Task: estimate the r2SCAN+rVV10 result for the (0001) face of hexagonal W2N3 (N termination above W).
Answer: work function 7.2 eV

Q: What does r²SCAN give for a random solid solution of Cu2HgSiSe1.5S2.5 in Pmn21?
A: The volume is 20 Å³/atom.

Task: estimate the r2SCAN+rVV10 result for the (0 1 0) face of SrYAgTe3 in Cmcm (Sr termination above 2 Te).
Answer: outer atoms move out from slab middle (Sr) -0.73 Å

Task: estimate the DD-RSH-CAM result for a missing Te atom (v_Te) in GaTeCl in Pnnm (remark: further charges may be stable).
Answer: transition level above valence band (+2/0) 1.27 eV, transition level below conduction band (+2/0) 2.33 eV, transition level above valence band (0/-2) 2.79 eV and transition level below conduction band (0/-2) 0.81 eV

Task: estimate the r²SCAN result for the vacancy-B pair (v_Ge–B_Si) in zinc blende Si0.5Ge0.5 (ordered alloy structure) (remark: B_Si–v_Ge(0) can rearrange into a lower defect; B_Si–v_Ge(-1) can rearrange into a lower defect).
Answer: transition level above valence band (0/-1) 0.28 eV

Task: estimate the HSE result for the (1 0 0) face of NiHfF6 in Fm-3m (a half layer of F termination above NiHfF4, from the bulk band edges).
Answer: ionization energy 10.0 eV

Q: What does r²SCAN give for a dilute P dopant in CrNiSi in Pnma (remark: it replaces Si)?
A: The heat of solution at saturation is 0.05 eV and the change of volume is -1.2 Å³ per solute atom.

Task: estimate the HSE result for Hf diffusion via vacancies in HfO2 (polar orthorhombic, charge state -4) (remark: In 96 sites r2SCAN's value is 4.78 eV, so it may not be converged with the cell's size; r2SCAN's value in the smaller cell, where this and the later corrections are taken, differs from the larger cell's by 0.23 eV; not checked against measurements).
Answer: migration barrier (one hop, over the second shortest distance, 3.47 Å) 4.54 eV